Calculated properties

With r2SCAN on HSE06 geometries, we obtain for a K_Ga center in hexagonal gallium nitride (charge +1, spin 3/2, about Cs symmetry, nucleus: K with 5 N at 2.36 to 3.20 Å, part of the defect, 2.36 Å from the atom with the most spin) (remark: a state with opposed spins is lower; the ground state is unsure) a quadrupole coupling eQVzz/h of ³⁹K of -2.33 MHz and a net spin on the atom (in its Voronoi cell) of 0.111 electrons.

With HISS, we obtain for nitrogen on the oxygen site near the interface of a-Al2O3 on a-InGaZnO4 (distance to interface 2 = 0.6 Å, in a-InGaZnO4, nearest neighbors 1 × Al, 1 × Ga, 1 × In) (remark: one site in one model; includes a wider rearrangement of the stack; not converged with the cell's size; an unsure charge correction; its depth differs with its charge; the same calculation in HSE06 missed its lab check) an effective correlation energy U (charge +4) of 0.63 eV and an effective correlation energy U (charge +3) of -0.77 eV.

Calculations on the abstraction transition state of Ga(CH3)3(g) + Br(g) → Ga(CH2)(CH3)2(g) + HBr(g) (S = 1/2 pathway) with ωB97X-D3(BJ) yield a C-H distance (breaking bond) of 2.48 Å, a C-H Mayer bond order (breaking bond) of 0.04, a Br-H distance (forming bond) of 1.43 Å and a Br-H Mayer bond order (forming bond) of 0.94.

With binary-encounter-Bethe (BEB) theory on G0W0 levels//ωB97X-D3(BJ), we obtain for gaseous Ru(O)H (name: hydridooxoruthenium) (remark: not checked against measurements) a peak total electron-impact ionization cross section of 8.24 Å² and an electron energy at the peak of the ionization cross section of 80 eV.

With DFT (r2SCAN), we obtain for an O atom (bonded to 2 In and 1 Zn; to 1 In, 1 Ga and 1 Zn without the defect; 2.05 Å from the defect) at an O vacancy with one H 3.2 Å away (charge -1; as H on metal; the missing O was bonded to 1 In, 1 Ga and 1 Zn; the metals nearest to the vacant site are In at 1.7 Å, In at 2.0 Å, In at 2.3 Å, Zn at 2.3 Å and Zn at 3.7 Å) in amorphous multicomponent oxide with In, Ga and Zn cations in a mole ratio of 5:1:6 (remark: such values missed their lab check; a learned potential made the glass; the structure isn't a minimum in HSE06; metals trap two of the electrons, and in HSE06 such forms are almost never as stable as charge +1) a quadrupole coupling C_Q of ¹⁷O of 3.79 MHz and a field-gradient asymmetry η of 0.84.

With hybrid DFT (HSE06), we obtain for interstitial H in amorphous In-Sn-Zn oxide (In:Sn:Zn = 1:1:1) (150-atom sample no. 5, Fermi level at the conduction band minimum, against ½H2) (remark: a learned potential made the glass; not checked against measurements; includes a lasting rearrangement of the glass) a formation energy at the most stable site (charge -1, as a hydroxyl beside two trapped electrons) of -0.19 eV.

With ωB97M-V//r2SCAN+rVV10, we obtain for aniline adsorbed on fluorinated α-Al2O3(0001), with 5.1 terminal F and 5.1 bridging F per nm² (coverage 0.73 per nm², intact) (remark: not checked against measurements) an adsorption energy (negative if bound) of -1.62 eV.

Calculations on N_C at the C core of the 90° Shockley partial dislocation in cubic silicon carbide (F-43m, #216) (Burgers vector 1/6⟨112⟩, line along ⟨110⟩, glide plane (111), core structure: glide set, with the double-period reconstruction, one defect per 12.3 Å of line) with dielectric-dependent r2SCAN hybrid on r2SCAN geometries (remark: the same calculation in r2SCAN missed its lab check in Si) yield a binding energy to the dislocation (positive if they attract, charge +1) of 0.48 eV.

Calculations on a single Pb adatom on bare TiN(100) with RPBE (remark: the same calculation in r2SCAN+rVV10 missed its lab check on metal adatoms; the program warned about an electronic state) yield an adsorption energy from the free atom (negative if bound) of -1.729 eV.

With rev-vdW-DF2, we obtain for the band of the N-C stretch of CH2 bonded to C and N (mixed with the N-C stretch of CH3 bonded to N; the highest in wavenumber of 4 such; one mode per cell) at the reacting site after the step Hf(NEtMe)4 → Hf(NEtMe)3* + NEtMe* on pristine β-Si3N4(0001) (computational cell 1.5 nm² in area) (remark: the product may have lower forms) a mean length of the stretching bonds of 1.454 Å.

With rev-vdW-DF2, we obtain for the band of the antisymmetric N-H stretch of NH2 bonded to two Hf (one mode per cell) at the reacting site before the step N-H* + SiMe3(NMe2) → N-SiMe3* + HNMe2 on aminated monoclinic HfO2(001), with 3.8 bridging NH2 and 3.8 bridging OH per nm² (1.1 nm² cell) (remark: such values missed their lab check in r2SCAN+rVV10) a harmonic wavenumber of 3456 cm-1.

Calculations on the reaction of AlH(C2H5)2 with H2 to form AlH2(C2H5) and C2H6 in the gas phase with r2SCAN-D4//ωB97X-D3(BJ) yield a reaction enthalpy at 298 K of -18.7 kJ/mol.

Calculations on the band of the O-H stretch of weakly hydrogen-bonded OH bonded to Si (one mode per cell) at the reacting site before the step O-SiH3* + H2O → O-SiH2(OH)* + H2 (earlier: SiH3(NiPr2) binds at O-H and loses NiPr2 as HNiPr2) on α-cristobalite SiO2(101) with 4.9 single silanols per nm² (1.6 nm² cell) with DFT (PBEsol) (remark: such values missed their lab check in r2SCAN+rVV10) yield a harmonic wavenumber of 3564 cm-1.

With PW6B95-D3(BJ)//ωB97X-D3(BJ), we obtain for the reaction of YCl3 with HCOOH to form Y(HCOO)Cl2 and HCl in the gas phase (remark: the same calculation in ωB97M-V missed its lab check on activation energies; the saddle lies below the separated products) an activation enthalpy at 298 K (from separated reactants, singlet path) of -73.1 kJ/mol.

Calculations on the reaction Si3H8* → SiH3SiHSiH3* + H* on Si-terminated PtSi(011) (axes b < a < c) precovered with 3.8 CH2CHCH2 per nm² (slab area 1.58 × 10⁻¹⁴ cm² per cell) with rev-vdW-DF2 yield a Si-H distance in the transition state (breaking bond) of 1.73 Å, a magnitude of the transition state's imaginary frequency (rigid slab) of 258 cm-1, a net Bader charge on the adsorbate in the transition state of 0.06 e and a zero-point correction to the forward barrier of -0.03 eV.

With DFT (r2SCAN), we obtain for a freestanding [010]-oriented nanowire, 1.36 nm in diameter, of orthorhombic titanium monosilicide (Pnma, #62) (36-atom Ti18Si18 repeat unit) (remark: magnetic here, unlike the bulk, perhaps spuriously) a mean change in bond length on relaxing from the ideal cut of -0.1 % and a largest distance between nuclei across the wire of 13.4 Å.